Simulation summary

At the GFN1-xTB (tight binding) level, monoclinic WMoSSe₃ (space group Pm) (uniaxial [010] strain of -0.8%) (remark: doubtful: it relaxed to a cell whose proportions differ from the given one's by over 8%) shows an electron band mass of 0.78 m₀.